Simulation summary

Task: estimate the r2SCAN result for Mg₃Cu₂In (P4/mmm).
Answer: mean atomic volume 17.7 Å³ per atom

Q: What does r2SCAN give for W2Ru3Ag3 (Amm2) (on the lattice of W2Ru3Ir3)?
A: The resistivity ρ at 300 K is 38.9 uOhm cm.

Task: estimate the r2SCAN result for TaRhRu (P6₃/mmc).
Answer: mean atomic volume 15.0 Å³ per atom

Q: What does r2SCAN give for LiVOsGe (F4̄3m)?
A: The ρ_calc is 10.19 g/cm3, the mean distance to the closest neighbouring atom is 2.570 Å, the lattice parameter a is 5.936 Å and the average distance from the Ge site to its 8 nearest neighbors is 2.570 Å.

Task: estimate the HSE06 result for RbTlSn2Cl6 (R3).
Answer: calculated VBM–CBM gap 3.95 eV

Q: What does TASK give for ScGeNO2 (Imma)?
A: The hole effective mass (harmonic mean over directions) is 0.767 m_0.

Q: What does rVV10 give for CO₂-I (at a pressure of 4 GPa)?
A: The minimum optical phonon frequency ω_min at the Γ point (imaginary modes negative) is 104.4 1/cm.

When unstrained FeSi2 (β, Cmce) is measured, the band gap is 0.85 eV (direct, approximate).
Q: What does LAK give for FeSi2 (P4/mmm) (+2% uniaxial strain along [001], other dimensions held)?
A: The calculated VBM–CBM gap is 0.00 eV.

Task: estimate the vdW-DF2 result for MgTaPt6 (Cmmm).
Answer: E_form -0.60 eV/atom

Q: What does optB88-vdW give for CuZn₂GaTe₄ (I4̄2m) (remark: doubtful: it includes the strain energy of another functional's geometry)?
A: The E_form is -0.35 eV/atom.

Q: What does WC give for HgZn4S3Se2 (R3m) (remark: doubtful: it includes the strain energy of another functional's geometry)?
A: The E_form is -0.61 eV/atom.

Q: What does PET-OMat-S (machine-learned potential) give for RuRhZnSn (F4̄3m)?
A: The E_form is -0.28 eV/atom.